DFT results

gaseous CrBr4, name: chromium tetrabromide by r2SCAN-D4//ωB97X-D3(BJ) (remark: not checked against measurements) -> vertical electron affinity 3.01 eV, adiabatic electron affinity 3.62 eV, anion vertical detachment energy 4.04 eV
a-SiO₂ (4.1 OH/nm²), tetrakis(ethylmethylamido)hafnium adsorbed on a full inhibitor layer of bis(dimethylamino)dimethylsilane (bound by SiMe2(NMe2)2 + H* → SiC4H12N* + C2H7N; 2.1 per nm²), cell footprint 1.45 nm² by r2SCAN+rVV10 (remark: one patch of a glass that a learned potential made; the slab has a lower form) -> shortest distance from the molecule's H to the surface's Si 3.06 Å, height of the precursor's Hf above the undisturbed layer's top heavy atom 2.3 Å, net Bader charge of the adsorbed molecule 0.01 e
monoclinic zirconium dioxide (P2₁/c), Si_Zr, C1-symmetric defect with net charge 0 by PBEsol at r2SCAN's lattice (remark: the structure may be metastable in r2SCAN) -> mean distance from Si to 3 O neighbours (for the defect's Si) 1.669 Å
Ru(0001) + 5.3 N/nm² (adsorbed on the bare surface), simulation cell with a 0.76 nm² cross-section parallel to the surface by r2SCAN+rVV10 -> mean Bader charge before the modification (surface Ru bonded to 1 N of the added atoms) -0.06 e, mean Bader charge after the modification (surface Ru bonded to 1 N of the added atoms) 0.26 e, mean length of the intact back bonds to Ru before the modification (surface Ru bonded to 1 N of the added atoms) 2.656 Å, mean length of the intact back bonds to Ru after the modification (surface Ru bonded to 1 N of the added atoms) 2.668 Å
scission of HCHO* into CH₂* and O* on the (100) face of the δ phase of Ni₂Si terminated by Ni (axes b < a < c) by RPBE//rev-vdW-DF2 -> activation barrier from the adsorbed reactant 0.71 eV, energy of the transition state relative to the gas-phase reactant 0.27 eV
wurtzite Al₀.₆₇Sc₀.₃₃N with 8.33% Mg on the cation sublattice and 8.33% O on the anion sublattice, fully relaxed, single Al₂₈Sc₁₆Mg₄N₄₄O₄ SQS by hybrid DFT (HSE06) (remark: not checked against measurements) -> lattice constant a 3.293 Å, lattice constant c 4.946 Å
gaseous Hf(NEtMe), name: (ethylmethylamido)hafnium by PBE0-D3(BJ)//ωB97X-D3(BJ) (remark: not checked against measurements) -> vertical ionization energy 5.94 eV, adiabatic ionization energy 5.81 eV
C₂H₄ on H-terminated Si(110), all top-layer Si dangling bonds capped by H, associative (non-dissociative) adsorption at 0.80 nm⁻² by rev-vdW-DF2//r2SCAN+rVV10 (remark: not checked against measurements; at best metastable, as a reacted form is lower in r2SCAN+rVV10) -> adsorption energy (negative if bound) -0.16 eV
vapor-phase ligand metathesis of SiF₄ with Al(CH₃)₂Cl giving SiClF₃ and Al(CH₃)₂F by ωB97M-V//ωB97X-D3(BJ) (remark: not checked against measurements) -> reaction enthalpy at 298 K 30.4 kJ/mol, Gibbs energy of reaction at 100 °C and 1 bar 24.8 kJ/mol, Gibbs energy of reaction at 200 °C and 1 bar 23.2 kJ/mol, Gibbs energy of reaction at 300 °C and 1 bar 21.6 kJ/mol, Gibbs energy of reaction at 400 °C and 1 bar 20.0 kJ/mol
polar orthorhombic (Pca21) Hf₀.₅Zr₀.₅O₂ with Sr on 6.25% of the cation sites and compensating vacancies on 3.12% of the O sites, single-domain (111) epitaxial film at 0% in-plane biaxial strain, single Hf₁₅Zr₁₅Sr₂O₆₂ SQS, 1 ∥ long axis, 3 ∥ polarization defined relative to the fluorite phase by r2SCAN+rVV10 (remark: not checked against measurements) -> elastic constant C44 87 GPa, elastic constant C55 78 GPa, elastic constant C66 105 GPa
stepped Rh(211) with one Rh atom at a depth of 4.5 Å replaced by C, C shifts off the site during geometry optimization by r2SCAN+rVV10 on rescaled rev-vdW-DF2 geometries (remark: the same calculation in rev-vdW-DF2 missed its lab check on pure metals; the slab may have a lower magnetic state) -> substitution energy (C taken from gaseous CH4 minus 2 H2, Rh returned to solid Rh) 3.68 eV
an isolated pair of neutral P and Pt atoms, lowest electronic state found, classical scattering by the repulsive part of the potential, Pt striking P at rest, by laboratory energy by scalar-relativistic r2SCAN (remark: not checked against measurements) -> nuclear stopping cross section (at 730 eV) 678 eV Å², nuclear stopping cross section (at 2190 eV) 1310 eV Å², nuclear stopping cross section (at 7298 eV) 2330 eV Å², nuclear stopping cross section (at 21895 eV) 3570 eV Å²